Calculated properties

Calculations on ordered SiSe$_{0.5}$S$_{1.5}$ (C2) with GGA-PBEsol yield a conduction-band effective mass of 0.48 m₀. With PBE+D3(BJ), we obtain for WMo2S3Se3 (Cm) (remark: doubtful) a conduction-band effective mass of 0.60 m₀. With r²SCAN, we obtain for Cd4SeS3 (P-43m) a conduction-band effective mass of 0.13 m₀. Calculations on Sb$_{2}$Te$_{3}$ (antimony(III) telluride) (Pnma) with PBE+D3(BJ) (remark: doubtful) yield a conduction-band effective mass of 0.20 m₀. Calculations on Ta$_{2}$Se$_{5}$ (Pmmn) with PBE+D3(BJ) yield a conduction-band effective mass of 0.52 m₀. Calculations on Mg$_{2}$SiGeN$_{4}$ (Pc) with LDA yield a conduction-band effective mass of 0.32 m₀. With LDA, we obtain for a sheet of Zr2SnPtS8 (C2/m) (2 layers) (remark: doubtful) a conduction-band effective mass of 0.59 m₀. Calculations on InGaSc$_{2}$O$_{6}$ (Cm) with GGA-PBE yield a conduction-band effective mass of 0.38 m₀. With GGA-PBEsol, we obtain for Al4GaInN6 (Cm) a conduction-band effective mass of 0.25 m₀. Calculations on a sheet of WSSe (P-3m1) (1 layer) with LDA yield a conduction-band effective mass of 0.33 m₀. With GGA-PBE, we obtain for HfZrGe$_{2}$O$_{8}$ (I$\bar{4}$m2) a conduction-band effective mass of 0.49 m₀. With GGA-PBEsol, we obtain for YScIn2N4 (Pmm2) a conduction-band effective mass of 0.22 m₀. Calculations on Sn2Ge2SeTe3 (Cm) with GLLB-SC (remark: doubtful) yield a conduction-band effective mass of 0.19 m₀. Calculations on Al3AsPSb (C2221) with PBEsol+D3 (remark: doubtful) yield a conduction-band effective mass of 0.34 m₀. With rVV10, we obtain for a 2D form of Pb$_{5}$SnO$_{6}$ (Pm) (2-layer) a conduction-band effective mass of 0.46 m₀. Calculations on LaYTa$_{2}$O$_{8}$ (C2) with GGA-PBE yield a conduction-band effective mass of 1.36 m₀. With GGA-PBEsol, we obtain for Ca4Bi2S (Fmmm) a conduction-band effective mass of 0.07 m₀. With r2SCAN+rVV10, we obtain for a 2D form of GaS (gallium(II) sulfide) (P$\bar{6}$m2) (1-layer) a conduction-band effective mass of 0.55 m₀. With GGA-PBE, we obtain for ordered In$_{0.8}$Ga$_{0.2}$P (Imm2) a conduction-band effective mass of 0.07 m₀. Calculations on PbSnBr4 (C2/m) with rev-vdW-DF2 yield a conduction-band effective mass of 0.42 m₀. Calculations on Pb$_{3}$ZrTiSnO$_{9}$ (Pm) with r²SCAN (remark: doubtful) yield a conduction-band effective mass of 3.99 m₀. Calculations on HfZrTiSiO8 (P2) with r²SCAN (remark: doubtful) yield a conduction-band effective mass of 1.17 m₀. With GGA-PBE, we obtain for KRb3F2Cl2 (Pm) a conduction-band effective mass of 0.51 m₀. With GGA-PBEsol, we obtain for ScZr2TaO8 (I-4) (remark: doubtful) a conduction-band effective mass of 1.11 m₀.